Computed values

r²SCAN+rVV10 shifted to the HSE06 gap gives Se₃SiSn (P2₁/c, no. 14) a calculated onset above band gap of 0.02 eV, an onset of direct absorption at 10 per μm of 2.84 eV, a direct absorption at 589 nm of 0.00 per μm and an efficiency of an ideal solar cell 0.5 μm thick by direct absorption of 17.3 %.
r²SCAN shifted to the HSE06 gap predicts that Cu4Hf7S16 (R3m) has a calculated onset above band gap of 0.12 eV, an onset of direct absorption at 10 per μm of 2.32 eV, a direct absorption at 589 nm of 7.3 per μm and an efficiency of an ideal solar cell 0.5 μm thick by direct absorption of 28.1 %.
r²SCAN shifted to the HSE06 gap + SOC predicts that Bi₂MgSr₂ (Cmc2₁, no. 36) has a calculated onset above band gap of 0.23 eV, an onset of direct absorption at 10 per μm of 1.77 eV, a direct absorption at 589 nm of 23 per μm and an efficiency of an ideal solar cell 0.5 μm thick by direct absorption of 13.6 %.
r²SCAN shifted to the HSE06 gap predicts that GdLaO₂Te (I4mm, no. 107) has a calculated onset above band gap of 0.23 eV, an onset of direct absorption at 10 per μm of 3.00 eV, a direct absorption at 589 nm of 0.00 per μm and an efficiency of an ideal solar cell 0.5 μm thick by direct absorption of 9.2 %.
r²SCAN shifted to the HSE06 gap predicts that Cu₂GeS₂Se₂Zn (Fmm2, no. 42) has a calculated onset above band gap of 0.07 eV, an onset of direct absorption at 10 per μm of 2.04 eV, a direct absorption at 589 nm of 13 per μm and an efficiency of an ideal solar cell 0.5 μm thick by direct absorption of 30.8 %.
r²SCAN+U shifted to the HSE06 gap gives Ba₃CoO₉Ru₂ (Cmcm, no. 63) a calculated onset above band gap of 0.14 eV, an onset of direct absorption at 10 per μm of 2.53 eV, a direct absorption at 589 nm of 0.00 per μm and an efficiency of an ideal solar cell 0.5 μm thick by direct absorption of 14.1 %.
r²SCAN shifted to the HSE06 gap predicts that AlGeP (P3m1, no. 156) has a calculated onset above band gap of 0.51 eV, an onset of direct absorption at 10 per μm of 2.87 eV, a direct absorption at 589 nm of 3.4 per μm and an efficiency of an ideal solar cell 0.5 μm thick by direct absorption of 17.1 %.
r²SCAN+rVV10 shifted to the HSE06 gap gives KP₂ScSe₇ (C2, no. 5) a calculated onset above band gap of 0.03 eV, an onset of direct absorption at 10 per μm of 2.75 eV, a direct absorption at 589 nm of 0.00 per μm and an efficiency of an ideal solar cell 0.5 μm thick by direct absorption of 15.9 %.
r²SCAN shifted to the HSE06 gap + SOC gives KAtO3 (R3m) a calculated onset above band gap of 0.00 eV, an onset of direct absorption at 10 per μm of 2.26 eV, a direct absorption at 589 nm of 6.8 per μm and an efficiency of an ideal solar cell 0.5 μm thick by direct absorption of 31.2 %.
r²SCAN shifted to the HSE06 gap gives CuS₃SnTb (P2₁/m, no. 11) (remark: 4f levels left out) a calculated onset above band gap of 0.43 eV, an onset of direct absorption at 10 per μm of 3.15 eV, a direct absorption at 589 nm of 0.00 per μm and an efficiency of an ideal solar cell 0.5 μm thick by direct absorption of 11.2 %.
r²SCAN shifted to the HSE06 gap gives O₁₂Sc₅Tc₂ (C2/m, no. 12) a calculated onset above band gap of 0.52 eV, an onset of direct absorption at 10 per μm of 1.98 eV, a direct absorption at 589 nm of 14 per μm and an efficiency of an ideal solar cell 0.5 μm thick by direct absorption of 17.3 %.
r²SCAN shifted to the HSE06 gap predicts that Ga₂Ge₄Ir₄Sr (I4̄2m, no. 121) has a calculated onset above band gap of 0.40 eV, an onset of direct absorption at 10 per μm of 1.14 eV, a direct absorption at 589 nm of 25 per μm and an efficiency of an ideal solar cell 0.5 μm thick by direct absorption of 6.5 %.
r²SCAN shifted to the HSE06 gap + SOC gives AcPaSb₄Sr₂ (P2/m, no. 10) a calculated onset above band gap of 0.18 eV, an onset of direct absorption at 10 per μm of 1.07 eV, a direct absorption at 589 nm of 35 per μm and an efficiency of an ideal solar cell 0.5 μm thick by direct absorption of 6.1 %.
r²SCAN+U shifted to the HSE06 gap predicts that CeTiV2O6 (P1) has a calculated onset above band gap of 0.03 eV, an onset of direct absorption at 10 per μm of 2.53 eV, a direct absorption at 589 nm of 4.3 per μm and an efficiency of an ideal solar cell 0.5 μm thick by direct absorption of 14.6 %.
r²SCAN shifted to the HSE06 gap gives Li3LaP2 (P-3m1) a calculated onset above band gap of 0.44 eV, an onset of direct absorption at 10 per μm of 1.71 eV, a direct absorption at 589 nm of 19 per μm and an efficiency of an ideal solar cell 0.5 μm thick by direct absorption of 19.9 %.
r²SCAN+rVV10 shifted to the HSE06 gap gives K2CdNpS4 (P2/m) a calculated onset above band gap of 0.16 eV, an onset of direct absorption at 10 per μm of 3.52 eV, a direct absorption at 589 nm of 0.00 per μm and an efficiency of an ideal solar cell 0.5 μm thick by direct absorption of 10.8 %.
r²SCAN+U shifted to the HSE06 gap predicts that GeMoO₆V (Pc, no. 7) has a calculated onset above band gap of 0.34 eV, an onset of direct absorption at 10 per μm of 1.53 eV and an efficiency of an ideal solar cell 0.5 μm thick by direct absorption of 22.6 %.
r²SCAN+rVV10 shifted to the HSE06 gap gives PtC10N2H10Cl4 (C2/m) a calculated onset above band gap of 0.04 eV, an onset of direct absorption at 10 per μm of 4.22 eV, a direct absorption at 589 nm of 1.1 per μm and an efficiency of an ideal solar cell 0.5 μm thick by direct absorption of 15.1 %.
r²SCAN+rVV10 shifted to the HSE06 gap predicts that LaPuS₄Tl₂ (P2/m, no. 10) has a calculated onset above band gap of 0.20 eV, an onset of direct absorption at 10 per μm of 3.68 eV, a direct absorption at 589 nm of 0.00 per μm and an efficiency of an ideal solar cell 0.5 μm thick by direct absorption of 5.9 %.
r²SCAN+rVV10 shifted to the HSE06 gap gives PuSe2IBr (P-1) a calculated onset above band gap of 0.14 eV, an onset of direct absorption at 10 per μm of 1.25 eV, a direct absorption at 589 nm of 8.0 per μm and an efficiency of an ideal solar cell 0.5 μm thick by direct absorption of 26.6 %.
r²SCAN+U shifted to the HSE06 gap predicts that O₄VW (Pna2₁, no. 33) has a calculated onset above band gap of 0.08 eV, an onset of direct absorption at 10 per μm of 0.89 eV, a direct absorption at 589 nm of 29 per μm and an efficiency of an ideal solar cell 0.5 μm thick by direct absorption of 9.1 %.
r²SCAN+rVV10 shifted to the HSE06 gap gives AuSe₂SrTeY (Cmcm, no. 63) a calculated onset above band gap of 0.25 eV, an onset of direct absorption at 10 per μm of 2.88 eV, a direct absorption at 589 nm of 2.4 per μm and an efficiency of an ideal solar cell 0.5 μm thick by direct absorption of 23.2 %.
r²SCAN shifted to the HSE06 gap gives LiBiSe2 (R-3m) a calculated onset above band gap of 0.45 eV, an onset of direct absorption at 10 per μm of 2.49 eV, a direct absorption at 589 nm of 1.3 per μm and an efficiency of an ideal solar cell 0.5 μm thick by direct absorption of 20.6 %.
r²SCAN+U shifted to the HSE06 gap predicts that CaO₈Ti₄ (P1̄, no. 2) has a calculated onset above band gap of 0.15 eV, an onset of direct absorption at 10 per μm of 2.34 eV, a direct absorption at 589 nm of 8.0 per μm and an efficiency of an ideal solar cell 0.5 μm thick by direct absorption of 23.6 %.